Simulation summary

Crystal	Symmetry	System	Functional	Remark	Result
RuBiSe	P21/c	-	HSE	-	theoretical band gap 0.95 eV
Cd2O4Rb2Sr	C2/m, no. 12	at the lattice parameters of Rb2BaCd2O4	GGA-PBEsol	-	theoretical band gap 1.31 eV
Ga3Al2AsSb4	R3m	-	PET-MAD-S 1.6 (machine-learned potential)	-	lowest zone-center optical phonon frequency (negative if imaginary) 34.58 cm-1
ordered Sc0.25Al0.75N	R3m, no. 160	(0001)-plane biaxial strain: +1.5%	r²SCAN	-	unit cell dimension a 3.214 Å; c lattice constant 31.28 Å; density 3.240 g cm⁻³; mean nearest-neighbour (NN) spacing 1.918 Å; minimum first-shell coordination distance d_min of Al 1.888 Å; distance from aluminum to the furthest atom in its first coordination sphere 1.950 Å
Cu2HgSnSe3Te	Cm	-1% biaxial strain in the (010) plane	HSE	doubtful	theoretical minimum direct energy gap 0.348 eV
AlScZr2	P4/mmm, no. 123	-	GGA-PBEsol	without LO-TO splitting	highest optical phonon frequency at Γ 246 cm-1
GeRuSn	F-43m, no. 216	-	GGA-PBEsol	without LO-TO splitting	highest optical phonon frequency at Γ 176 cm-1
Ba2NbO6Tl	Fm-3m, no. 225	-	HSE	-	lowest zone-center optical phonon frequency (negative if imaginary) -87.54 cm-1
Bi2MgRb2Sr	P-4m2, no. 115	-	PBE0	-	theoretical band gap 1.58 eV
MgPb2Se2Te	Immm, no. 71	-	GGA-PBEsol	doubtful: the gap is so narrow that the bands may be crossed or inverted	theoretical minimum direct energy gap 1.171 eV
ordered Mg0.75Hg0.25O	Cmmm, no. 65	-	SevenNet-0 (machine-learned potential)	-	volume per atom 11.2 Å³ per atom
ordered Hf0.5Zr0.5Re2	F-43m, no. 216	-	optB88-vdW	-	volume per atom 17.5 Å³ per atom
RbCdIrIBr3Cl2	P1	-	HSE	-	formation energy per atom -1.06 eV/atom
BrCl3In2Se	Fmm2, no. 42	-	SCAN+rVV10	-	volume per atom 30.6 Å³ per atom
GeLaRuSi2	Fmm2, no. 42	-	MN15-L	-	N(E) within ~0.4 eV of E_F 0.355 states/eV per atom
cinnabar (mercury sulfide)	-	(10-10)-plane biaxial strain: -1.5%	r2SCAN+D3(BJ)	-	E_strain 1.695 meV/atom; average in-plane normal stress (+ tensile, − compressive) -0.730 GPa
ordered Sn0.125Si0.875	P3m1, no. 156	-	HSE	doubtful	theoretical band gap 0.27 eV
palladium diantimonide (PdSb2)	Pnnm, no. 58	-	PBEsol+DMFT	-	largest persistent d-electron local moment in the paramagnet 0.020 μB; maximum short-time (τ = 0) d-shell moment 0.774 μB; mass enhancement factor 1.009
YHOSe	P21/m	-4.5% biaxial strain in the (001) plane, other dimensions held	MACE-MPA-0+D3(BJ) (machine-learned potential)	-	E_strain 38.52 meV/atom; average in-plane normal stress (+ tensile, − compressive) -9.253 GPa
MoPtNi2	I4/mmm	-	DFT-LDA	doubtful: it includes the strain energy of another functional's geometry	formation energy per atom -0.15 eV/atom
SnMg3O4	P-4m2	-	HSEsol+SOC	-	theoretical minimum direct energy gap 0.438 eV
Au2V3	I4/mmm, no. 139	-	GGA-PBEsol	without LO-TO splitting	highest optical phonon frequency at Γ 318 cm-1
SrPtO3	Cmcm	-	evGW@r2SCAN	-	theoretical minimum direct energy gap 3.344 eV
Ge6S5Se	Cm, no. 8	-	HSE	doubtful: it includes the strain energy of another functional's geometry	mixing enthalpy with respect to R-3m GeSe and R-3m GeS 0.612 meV/atom